[r2SCAN] Ti5Ir6Zn [Immm]: resistivity times mean free path along worst axis = 27.6 ×10⁻¹⁶ Ω m²
[r2SCAN] SrYAgS3 [P21/m, no. 11]: mean Bader basin volume (Ag) = 18.4 Å³, mean Bader basin volume (Sr) = 19.2 Å³, mean Bader basin volume (Y) = 14.4 Å³, mean Bader basin volume (S) = 30.2 Å³
[r2SCAN] Pt5SnP [P4/mmm, no. 123]: states at Fermi level with spin-orbit coupling = 0.37 per eV per atom
[r2SCAN] LaMnAl11 [C2/m, no. 12]: electrons per atom (filled shells, La 5d) = 2.4, band centre from the Fermi level (filled shells, La 5d) = -2.67 eV, electrons per atom (filled shells, La 4f) = 0.2, band centre from the Fermi level (filled shells, La 4f) = -1.25 eV, electrons per atom (filled shells, Mn 3d) = 5.9, band centre from the Fermi level (filled shells, Mn 3d) = -2.34 eV
[r2SCAN] Y8C3OSe4 [R-3m]: mean Bader basin volume (Y) = 14.8 Å³, mean Bader basin volume (C) = 21.2 Å³, mean Bader basin volume (O) = 16.5 Å³, mean Bader basin volume (Se) = 29.3 Å³
[r2SCAN] ScPd8Ga2 [C2/m]: formation energy = -0.61 eV per atom
[r²SCAN+U] Ca2NpVO6 [P21/c, no. 14]: nearest neighbours (V–O) = 2.00 Å, nearest neighbours (Np–O) = 2.08 Å, nearest neighbours (Ca–O) = 2.34 Å
[r2SCAN] La2Cu3ZnGa4 [P-4m2, no. 115]: interband ε2 (3 eV) = 9.7, interband ε2 (5 eV) = 8.5
[r2SCAN] Ti6C2O2N [C2/m, no. 12]: interband ε2 (0.5 eV) = 76, interband ε2 (0.75 eV) = 52, interband ε2 (1 eV) = 44, interband ε2 (1.25 eV) = 32, interband ε2 (1.5 eV) = 21, interband ε2 (2 eV) = 16
[r²SCAN shifted to the HSE06 gap] ordered Na0.5Li0.5F [R-3m, no. 166]: onset of direct absorption at 1 per μm = 9.60 eV, calculated onset above band gap = 0.00 eV, onset of direct absorption at 10 per μm = 9.86 eV, direct absorption at 589 nm = 0.00 per μm, efficiency of an ideal solar cell 0.5 μm thick by direct absorption = 0.0 %
[r²SCAN+rVV10] Rb2SnBr2F4 [I4/mmm, no. 139]: electron mass (in the ab plane) = 0.84 m_e, electron mass (along c) = 0.29 m_e
[r2SCAN] SrPtAl4 [Cmcm, no. 63]: plasma frequency = 4.89 eV, rms Fermi velocity = 8.04 ×10⁵ m/s, resistivity times mean free path = 17.5 ×10⁻¹⁶ Ω m², lowest plasma frequency = 3.20 eV, highest plasma frequency = 5.99 eV, resistivity times mean free path along best axis = 11.8 ×10⁻¹⁶ Ω m²
[r²SCAN+rVV10] HfSbTe [Immm]: elastic constant (C44) = 51.4 GPa, elastic constant (C55) = 86.7 GPa, elastic constant (C66) = 43.1 GPa
[r2SCAN] Ca3Au2Sn3 [Cmcm, no. 63]: formation energy = -0.77 eV per atom
[r2SCAN] Fe2CoZnC [C2/m, no. 12]: states at the Fermi level per eV per atom of its element (Fe 3d) = 0.49, states at the Fermi level per eV per atom of its element (Co 3d) = 0.64, states at the Fermi level per eV per atom of its element (Zn 3d) = 0.009, states at the Fermi level per eV per atom of its element (C 2p) = 0.066
[r2SCAN] ordered Zr0.5Ti0.5Ag2 [P4/mmm, no. 123]: unscreened plasma energy of free electrons = 2.85 eV, least unscreened plasma energy over polarisations = 2.20 eV, lowest plasmon = 10.68 eV, plasmonic quality −ε1/ε2 at 633 nm = 0.10, sunlight absorbed by an opaque piece = 46 %, daylight through a 10 nm film = 29 %